First-principles data

ordered SrHf0.5Ti0.5O3 (No. 38), (001) plane strained biaxially by +1.5%, remaining dimensions unchanged by DFT (LDA) -> strain-induced change in total energy 6.865 meV per atom, average in-plane stress (tensile positive) 5.922 GPa
Cd3Hg3S4Se2 (No. 8), under uniaxial strain of -1.6% in the [100] direction by Stillinger-Weber (force field) -> strain-induced change in total energy 1.655 meV per atom, uniaxial normal stress (compression negative) -1.269 GPa
MoP (No. 194), under uniaxial strain of +3% in the [1-100] direction by DFT (r2SCAN) -> strain-induced change in total energy 11.39 meV per atom, uniaxial normal stress (compression negative) 8.328 GPa
defect chalcopyrite CdAl2Se4 (No. 82), (001) plane strained biaxially by +1.6% by DFT (PBEsol) -> strain-induced change in total energy 1.463 meV per atom, average in-plane stress (tensile positive) 0.610 GPa
PtS2 (P-3m1), +1% biaxial strain in the (0001) plane by PBE+D3(BJ) -> strain-induced change in total energy 2.607 meV per atom, average in-plane stress (tensile positive) 2.417 GPa
ordered AlP0.5As0.25Sb0.25 (No. 25), +2% uniaxial deformation along [010], cell otherwise fixed by GFN1-xTB (tight binding) -> strain-induced change in total energy 3.325 meV per atom, uniaxial normal stress (compression negative) 2.357 GPa
ilmenite-type ZnGeO3 (No. 148), (10-10) plane strained biaxially by +0.5% by PET-OMAD-S (machine-learned potential) -> strain-induced change in total energy 0.432 meV per atom, average in-plane stress (tensile positive) 1.409 GPa
ordered BaZr0.5Ti0.5O3 (No. 38), (001) plane strained biaxially by +3% by rigid-ion Morse (force field) (remark: doubtful) -> strain-induced change in total energy 24.28 meV per atom, average in-plane stress (tensile positive) 8.963 GPa
In4AlP2Sb3 (Imm2), -0.5% biaxial strain in the (001) plane by DFT (PBEsol) -> strain-induced change in total energy 0.341 meV per atom, average in-plane stress (tensile positive) -0.365 GPa
HfZrSn2Se8, sheet, -1.2% uniaxial strain along a shortest lattice vector by PET-OMat-S (machine-learned potential) -> strain-induced change in total energy 1.023 meV per atom, σ2D (uniaxial, tensile positive) -0.681 N/m
Na3HfF8 (No. 63), (010) plane strained biaxially by -4.5% by PET-OMAD-S (machine-learned potential) -> strain-induced change in total energy 16.08 meV per atom, average in-plane stress (tensile positive) -4.038 GPa
ordered Ge0.25Si0.75O2 (No. 143), under uniaxial strain of -0.8% in the [0001] direction by MACE-MPA-0 (machine-learned potential) -> strain-induced change in total energy 0.642 meV per atom, uniaxial normal stress (compression negative) -1.525 GPa